Calculated properties

Compound	Space group	Functional	Isochoric specific heat at 298 K [J/(g K)]
Cd3TeS2	Fdd2	r2SCAN+rVV10	0.267